* O vacancy in amorphous Ga–Zn–O with a cation ratio Ga:Zn of 1:5, E_F at the CBM, referenced to ½O2: DD-PBE0 (remark: a learned potential made the glass; not checked against measurements) SD of E_form over sites (charge state +2) 0.74 eV, SD of E_form over sites (charge state 0) 0.31 eV
* interstitial hydrogen in amorphous indium gallium zinc oxide (In:Ga:Zn = 10:1:1), E_F at the CBM, referenced to ½H2: r2SCAN (remark: a learned potential made the glass; not checked against measurements; some of its traps are shallow in r2SCAN, and may ionise in a larger cell) SD of E_form over sites (charge state -1) 0.47 eV
* interstitial hydrogen in amorphous indium gallium zinc oxide (In:Ga:Zn = 1:1:4), E_F at the CBM, referenced to ½H2: DD-PBE0 (remark: a learned potential made the glass; not checked against measurements; some of its traps are shallow in r2SCAN, and may ionise in a larger cell) SD of E_form over sites (charge state -1) 0.44 eV
* interstitial chlorine in amorphous indium gallium zinc oxide (In:Ga:Zn = 4:1:1), E_F at the CBM, referenced to ½Cl2: HSE06 (remark: a learned potential made the glass; not checked against measurements) SD of E_form over sites (charge state -1) 0.39 eV
* interstitial oxygen in amorphous indium gallium zinc oxide (In:Ga:Zn = 3:1:2), E_F at the CBM, referenced to ½O2: HSE06 (remark: a learned potential made the glass; not checked against measurements, and a related check on crystals missed) SD of E_form over sites (charge state 0) 0.25 eV, SD of E_form over sites (charge state -2) 0.26 eV
* substitutional Cl at the O site in amorphous InGaZnO4, Fermi energy set to the CBM, with respect to ½Cl2 and ½O2: HSE06 (relaxed in HSE06) (remark: a learned potential made the glass; not checked against measurements; some of its traps are shallow in r2SCAN, and may ionise in a larger cell) SD of E_form over sites (charge state -1) 0.64 eV
* F_O in amorphous In-Ga-Zn-O (In:Ga:Zn = 5:1:3), Fermi energy set to the CBM, with respect to ½F2 and ½O2: DD-PBE0 (remark: a learned potential made the glass; not checked against measurements; some sites trap no further electrons) SD of E_form over sites (charge state +1) 0.45 eV
* an O vacancy holding two H in amorphous In-Ga-Zn oxide (In:Ga:Zn = 3:1:1), Fermi level at the conduction band minimum, against ½O2 and ½H2: r2SCAN (remark: a learned potential made the glass; not checked against measurements) SD of E_form over sites (charge state +2) 0.60 eV, SD of E_form over sites (charge state 0) 0.60 eV
* two H trapped at one O vacancy in amorphous Ga–Zn–O with an Ga:Zn cation ratio of 1:2, Fermi energy set to the CBM, with respect to ½O2 and ½H2: HISS (remark: a learned potential made the glass; not checked against measurements) SD of E_form over sites (charge state +2) 0.75 eV, SD of E_form over sites (charge state 0) 0.41 eV
* Cl on O's site in amorphous In-Ga-Zn oxide (In:Ga:Zn = 2:1:1), Fermi level at the conduction band minimum, against ½Cl2 and ½O2: DD-PBE0 (remark: a learned potential made the glass; not checked against measurements) SD of E_form over sites (charge state +1) 0.49 eV
* an O vacancy holding one H in amorphous In-Ga-Zn oxide (In:Ga:Zn = 1:1:2), Fermi level at the conduction band minimum, against ½O2 and ½H2: HISS (remark: a learned potential made the glass; not checked against measurements; some of its traps are shallow in r2SCAN, and may ionise in a larger cell) SD of E_form over sites (charge state -1) 0.59 eV
* F dopant at the O site of amorphous In-Ga-O with cation ratio In:Ga = 3:1, Fermi energy set to the CBM, with respect to ½F2 and ½O2: HSE06 (remark: a learned potential made the glass; not checked against measurements; some sites trap no further electrons; some of its traps are shallow in r2SCAN, and may ionise in a larger cell) SD of E_form over sites (charge state -1) 0.70 eV
* F dopant at the O site of amorphous In-Ga-O with cation ratio In:Ga = 1:5, Fermi energy set to the CBM, with respect to ½F2 and ½O2: HSE06 (relaxed in HSE06) (remark: a learned potential made the glass; not checked against measurements; some of its traps are shallow in r2SCAN, and may ionise in a larger cell) SD of E_form over sites (charge state -1) 0.37 eV
* F on O's site in amorphous In2O3, Fermi level at the conduction band minimum, against ½F2 and ½O2: HISS (remark: a learned potential made the glass; not checked against measurements; the sites that gave a value needn't be typical; some sites trap no further electrons; some of its traps are shallow in r2SCAN, and may ionise in a larger cell) SD of E_form over sites (charge state -1) 0.85 eV
* interstitial H in amorphous In-Ga-Zn oxide (In:Ga:Zn = 5:1:6), Fermi level at the conduction band minimum, against ½H2: r2SCAN (remark: a learned potential made the glass; not checked against measurements) SD of E_form over sites (charge state +1) 0.17 eV, formation energy standard deviation across sites (charge -1, -1 state restricted to the hydride) 0.29 eV
* interstitial chlorine in amorphous indium gallium oxide (In:Ga = 1:2), E_F at the CBM, referenced to ½Cl2: DD-PBE0 (remark: a learned potential made the glass; not checked against measurements) SD of E_form over sites (charge state -1) 0.17 eV
* V_O defect in amorphous In-Ga-Zn oxide, In/Ga/Zn = 1/3/2, E_F at the CBM, referenced to ½O2: HSE06 (relaxed in HSE06) (remark: a learned potential made the glass; not checked against measurements) SD of E_form over sites (charge state +2) 0.65 eV, SD of E_form over sites (charge state 0) 0.38 eV
* interstitial chlorine in amorphous indium gallium oxide (In:Ga = 2:1), E_F at the CBM, referenced to ½Cl2: HSE06 (remark: a learned potential made the glass; not checked against measurements) SD of E_form over sites (charge state -1) 0.29 eV
* N_O in amorphous In-Ga-Zn-O (In:Ga:Zn = 2:3:1), Fermi energy set to the CBM, with respect to ½N2 and ½O2: HSE06 (remark: a learned potential made the glass; not checked against measurements, and a related check on crystals missed; a single hole may be bound too weakly) SD of E_form over sites (charge state 0) 0.17 eV
* substitutional hydrogen on an oxygen site, H_O, in amorphous indium gallium zinc oxide (In:Ga:Zn = 2:1:2), Fermi energy set to the CBM, with respect to ½O2 and ½H2: DD-PBE0 (remark: a learned potential made the glass; not checked against measurements; some of its traps are shallow in r2SCAN, and may ionise in a larger cell) SD of E_form over sites (charge state -1) 0.49 eV
* an O vacancy holding two H in amorphous In-Ga-Zn oxide (In:Ga:Zn = 1:3:6), Fermi level at the conduction band minimum, against ½O2 and ½H2: HSE06 (relaxed in HSE06) (remark: a learned potential made the glass; not checked against measurements) SD of E_form over sites (charge state +2) 0.18 eV, SD of E_form over sites (charge state 0) 0.38 eV
* N_O in amorphous In-Ga-Zn-O (In:Ga:Zn = 2:1:3), Fermi energy set to the CBM, with respect to ½N2 and ½O2: HISS (remark: a learned potential made the glass; not checked against measurements, and a related check on crystals missed) SD of E_form over sites (charge state +1) 0.51 eV, SD of E_form over sites (charge state -1) 0.35 eV
* substitutional hydrogen on an oxygen site, H_O, in amorphous indium tin zinc oxide (In:Sn:Zn = 3:1:2), Fermi energy set to the CBM, with respect to ½O2 and ½H2: HISS (remark: a learned potential made the glass; not checked against measurements; some of its traps are shallow in r2SCAN, and may ionise in a larger cell) SD of E_form over sites (charge state -1) 0.83 eV
* V_O defect in amorphous In-Ga-Zn oxide, In/Ga/Zn = 4/2/3, E_F at the CBM, referenced to ½O2: DD-PBE0 (remark: a learned potential made the glass; not checked against measurements) SD of E_form over sites (charge state +2) 0.74 eV